Simulation summary

Q: What does PBEsol give for Cu2TeF6 (No. 162)?
A: The calculated band gap is 0.55 eV.

Task: estimate the r2SCAN result for InCuSn2 (No. 123).
Answer: electronic DOS in a window of about ±0.2 eV centered on the Fermi energy 0.407 states/eV per atom, Drude ħω_p (rms average over x, y and z) 9.227 eV, free-carrier plasma energy in the ab plane 9.431 eV, intraband plasma frequency ωp (E ∥ c) 8.807 eV, ⟨ρλ⟩ (orientational average) 8.130 10⁻¹⁶ Ω m² and in-plane ρ0 × λ (⊥ c) 7.797 10⁻¹⁶ Ω m²

Task: estimate the evGW@r2SCAN result for Y4GaInP6 (No. 8).
Answer: calculated lowest direct band-gap energy E_dir 0.622 eV

Q: What does HSE03 give for TaTiSb (No. 139) ([001]–[110] shear strain: +3.6%)?
A: The electronic DOS in a window of about ±0.2 eV centered on the Fermi energy is 0.462 states/eV per atom, the E_strain is 2.821 meV atom⁻¹ and the τ_shear is 1.306 GPa.